TlSbO3 in P-31c
functional: r2SCAN+rVV10
E_exfol: 17.0 meV/Å²

MoO3-II in P21/m
functional: r2SCAN+D4
E_exfol: 20.5 meV/Å²

BiI2Cl in C2/m
functional: r2SCAN+D4
E_exfol: 9.3 meV/Å²

β-V2O5 in P21/m
functional: r2SCAN+rVV10
E_exfol: 24.3 meV/Å²

CdSb2S3I2 in C2/m
functional: r2SCAN+D4
E_exfol: 15.6 meV/Å²

Mg9Se8I2 in P-3m1
functional: r2SCAN+rVV10
E_exfol: 14.9 meV/Å²

LuSe3 in Cmcm
functional: r2SCAN+rVV10
E_exfol: 23.6 meV/Å²

LuTe3 in Cmcm
functional: r2SCAN+rVV10
E_exfol: 23.6 meV/Å²

Ta2BSe2 in P-3m1
functional: r2SCAN+rVV10
E_exfol: 23.8 meV/Å²

Mo2TeO8 in P-3m1
functional: r2SCAN+D4
E_exfol: 26.3 meV/Å²

3R-Lu2CCl2
functional: r2SCAN+rVV10
E_exfol: 15.0 meV/Å²

LiOH in P4/nmm
functional: r2SCAN+rVV10
E_exfol: 20.1 meV/Å²

1T-TiTe2 in P-3m1
functional: r2SCAN+rVV10
E_exfol: 22.2 meV/Å²

YOBr in R-3m
functional: r2SCAN+rVV10
E_exfol: 13.9 meV/Å²

InCl in Cmcm
functional: r2SCAN+rVV10
E_exfol: 20.4 meV/Å²

BiLaOS2 in P2_1/m
functional: rev-vdW-DF2
E_exfol: 34.0 meV/Å²

TaNBr in Pmmn
functional: r2SCAN+rVV10
E_exfol: 16.5 meV/Å²

tetragonal BiOBr in P4/nmm
functional: r2SCAN+rVV10
E_exfol: 19.4 meV/Å²